First-principles data

Calculations on monoclinic NbLa2KO6 [C2/m] (+3% (010) biaxial strain) with HSE06 hybrid DFT yield a lattice constant a of 13.13 Å, a cell length b of 5.710 Å, a c lattice constant of 9.171 Å, a volumetric mass density of 5.088 g cm⁻³, a mean nearest-neighbour distance of 2.138 Å and a shortest La nearest-neighbour distance of 2.338 Å. With SCAN+rVV10, we obtain for monoclinic WVS2Se2 [Cm] (constrained to the MoWS2Se2 lattice) a DOS within ~0.2 eV of EF of 0.463 states/eV per atom. Calculations on trigonal GaNaPH [P3m1] with TASK (remark: doubtful) yield a directional harmonic mean hole mass ⟨1/mh*⟩⁻¹ of 0.292 m_0. With optB88-vdW, we obtain for ZrNb3Al2C2 [P3m1] a DOS within ~0.2 eV of EF of 0.409 states/eV per atom. With AM05, we obtain for orthorhombic Pd2W [Immm] a DOS within ~0.2 eV of EF of 0.568 states/eV per atom and an average vF of 4.957 10⁵ m/s. Calculations on hexagonal Al3Pd2IrY3 [P-62m] with PET-OMat-S (machine-learned potential) yield a frequency of the lowest Γ-point optical mode (negative values denote imaginary frequencies) of 86.66 cm⁻¹. Calculations on tetragonal bismuth antimonate [I41/a] (constrained to the BiVO4 lattice) with DD-r2SCANH yield a calculated lowest direct band-gap energy E_dir of 4.435 eV. Calculations on RaMgPH [P3m1] (on the lattice of RaMgAsH) with DD-r2SCANH yield a calculated Eg of 3.03 eV. Calculations on tetragonal Ga3Y6Cd2Si [I4mm] with r2SCAN meta-GGA yield a DOS within ~0.4 eV of EF of 0.536 states/eV per atom. Calculations on trigonal Nb5Ta4 [P-3m1] (constrained to the Ta4W5 lattice) with r2SCAN meta-GGA yield a mean nearest-neighbour distance of 2.769 Å and an average distance from the Nb site to the atoms in its nearest-neighbour shell of 2.888 Å. Calculations on tetragonal Al4Cr5Si [P4/mmm] with GGA-PBEsol yield an average volume per atom of 13.1 Å3/atom. With PET-OMAD-S (machine-learned potential), we obtain for tetragonal PdTa2 [P4/nmm] (under +0.75% shear between [001] and [100]) an energy relative to the unstrained structure of 0.254 meV/atom and a shear stress of 0.625 GPa. Calculations on monoclinic HfPbK2Te4 [P2/m] (pressure: 0.5 GPa) with PET-OMAD-S (machine-learned potential) yield an average volume per atom of 33.4 Å3/atom. Calculations on tetragonal Au4ScZr3 [I4mm] with HISS+SOC yield an average volume per atom of 19.7 Å3/atom. With r2SCAN+D3(BJ), we obtain for tetragonal HgRb2GeSe4 [I-4] (remark: doubtful: it includes the strain energy of another functional's geometry) a heat of formation of -0.82 eV per atom. Calculations on tetragonal Au2CaP4 [I4/mmm] (constrained to the CaNi2P4 lattice) with HSE06 hybrid DFT yield a calculated Eg of 0.00 eV.